Computed values

Formula  Space group  System  Functional  Remark  Result
LaCu2F8  C2  -  r²SCAN  -  magnitude of e²qQ/h at the Cu site 40.7 MHz; highest zero-field quadrupole resonance frequency of the Cu nuclei 20.4 MHz
NpK2RbS4  #10  -  r²SCAN+rVV10 shifted to the HSE06 gap  -  direct absorption coefficient at 589 nm 6.9 per μm
TiO2/4H-SiC  -  -  r²SCAN with hybrid band edges  a learned potential made the glass; this method failed a lab check: barrier for electrons  electron injection barrier -0.215 eV
Al2Bi2SrO7  #155  -  r²SCAN  -  √⟨u_c²⟩ of Sr at 298 K 0.094 Å; root-mean-square displacement of strontium perpendicular to the c axis at 298 K 0.099 Å; √⟨u_c²⟩ of Bi at 298 K 0.095 Å; root-mean-square displacement of bismuth perpendicular to the c axis at 298 K 0.098 Å; √⟨u_c²⟩ of Al at 298 K 0.101 Å; root-mean-square displacement of aluminum perpendicular to the c axis at 298 K 0.086 Å
ordered Mg0.8Cd0.2S  #156  conduction electrons  r²SCAN with spin–orbit coupling  -  S at carrier concentration 1e+18 cm⁻³ and T = 300 K -355 μV/K; S at carrier concentration 1e+19 cm⁻³ and T = 300 K -160 μV/K; S at carrier concentration 1e+20 cm⁻³ and T = 300 K -25 μV/K
CrNaCs2H6  #164  -  r²SCAN with spin–orbit coupling  -  chromium orbital moment m_orb for S ∥ a -0.016 μ_B; Cr orbital moment for magnetization along [0.19 0.37 1] -0.018 μ_B
Li2MnO2  P-3m1  -  r²SCAN with spin–orbit coupling  -  MAE per unit volume 0.050 MJ/m³; magnetocrystalline energy 0.014 meV per magnetic atom
IrSrN  #131  -  r²SCAN  -  magnitude of e²qQ/h at the Ir site 1101 MHz; highest zero-field quadrupole resonance frequency of the Ir nuclei 551 MHz
InPtPd  #11  -  r²SCAN  -  electric field gradient Vzz at Pt 3.76 ×10²¹ V/m²; asymmetry parameter η of the Pt EFG tensor 0.17
V2HfLi3Se6  #12  -  r²SCAN shifted to the HSE06 gap  -  zero-frequency electronic refractive index 2.90; RI at 589 nm 2.83; zero-frequency electronic birefringence Δn(0) 0.686; optical anisotropy Δn (589 nm) 0.495; absorption threshold for vertical transitions at α = 1 μm⁻¹ 1.21 eV
Cr3Ir5  Amm2  -  r²SCAN with spin–orbit coupling  -  MAE per unit volume 0.82 MJ/m³; magnetocrystalline energy 0.19 meV per magnetic atom
double perovskite ReCaBa2O6  #225  -  r²SCAN  -  Curie temp. 170 K; molecular-field ordering temperature 273 K; ΘCW 273 K; magnon bandwidth W 214 meV